Calculated properties

- Mn2FePtZn4 (Pmmm), +2% uniaxial strain along [100]: GGA-PBE density of electronic states g(E) within roughly 0.2 eV on either side of the Fermi level 0.589 states/eV per atom, spin polarization P close to the Fermi level -50.87 %, highest spin magnetic moment among all atomic sites 3.125 μ_B
- Ba2RuO4 (No. 139), in the unit cell of Sr2RuO4: GGA-PBE density of electronic states g(E) within roughly 0.2 eV on either side of the Fermi level 0.526 states/eV per atom
- MoCoSi (No. 189), -1.5% [11-20] uniaxial strain: r2SCAN meta-GGA density of electronic states g(E) within roughly 0.2 eV on either side of the Fermi level 0.955 states/eV per atom
- dicalcium germanide (No. 194), under 4 GPa pressure: WC density of electronic states g(E) within roughly 0.2 eV on either side of the Fermi level 0.083 states/eV per atom
- MgPdF4 (No. 65), (010) in-plane biaxial strain of -1%: PW91 density of electronic states g(E) within roughly 0.2 eV on either side of the Fermi level 0.828 states/eV per atom, strain energy 1.626 meV per atom, average in-plane stress (tensile positive) -2.160 GPa
- Au2In (No. 194), under 5 GPa pressure: PBE+D3(BJ) density of electronic states g(E) within roughly 0.2 eV on either side of the Fermi level 0.241 states/eV per atom
- NbNi3 (No. 59), (001) in-plane biaxial strain of -0.75%: GGA-PBEsol density of electronic states g(E) within roughly 0.2 eV on either side of the Fermi level 0.630 states/eV per atom, strain energy 1.780 meV per atom, average in-plane stress (tensile positive) -2.949 GPa
- TaMoTe4 (P-6m2), -1.2% biaxial strain in the (0001) plane: r²SCAN+rVV10 density of electronic states g(E) within roughly 0.2 eV on either side of the Fermi level 0.511 states/eV per atom
- lanthanum aluminum germanide (No. 109): GGA-PBEsol density of electronic states g(E) within roughly 0.2 eV on either side of the Fermi level 0.189 states/eV per atom, Voigt–Reuss–Hill shear modulus 52.63 GPa, VRH Young's modulus 129.2 GPa, elastic modulus C11 114.7 GPa, elastic modulus C12 55.45 GPa, elastic modulus C13 51.84 GPa
- V2InC (No. 194), -1.5% [1-100] uniaxial strain: GGA-PBE density of electronic states g(E) within roughly 0.2 eV on either side of the Fermi level 0.648 states/eV per atom, strain energy 2.367 meV per atom, uniaxial stress (tension positive) -4.079 GPa
- β-Ti3Au: LAK (remark: doubtful: the average over energy may be far from the value at the Fermi level itself, and can even change the other way) density of electronic states g(E) within roughly 0.2 eV on either side of the Fermi level 0.938 states/eV per atom
- RuPbGeTaO6 (F-43m): LAK density of electronic states g(E) within roughly 0.2 eV on either side of the Fermi level 0.291 states/eV per atom, spin polarization P close to the Fermi level -97.98 %, highest spin magnetic moment among all atomic sites 0.824 μ_B